formula  space group  method  result
monoclinic NaAg2ZnF6  P2_1/c, monoclinic  r2SCAN  mean Bader charge (Na) 0.90 e; mean Bader charge (Ag) 1.04 e; mean Bader charge (Zn) 1.51 e; mean Bader charge (F) -0.75 e
Ba4PtI4  C2/m  r²SCAN+rVV10  mean Bader charge (Ba) 1.31 e; mean Bader charge (Pt) -2.04 e; mean Bader charge (I) -0.80 e
tetragonal Hf4TaFe5  P4/mmm, tetragonal  r2SCAN  mean Bader charge (Hf) 1.27 e; mean Bader charge (Ta) 0.82 e; mean Bader charge (Fe) -1.18 e
monoclinic RbFe2Cl8  C2/m, monoclinic  r²SCAN+U+rVV10  mean Bader charge (Rb) 0.89 e; mean Bader charge (Fe) 1.61 e; mean Bader charge (Cl) -0.51 e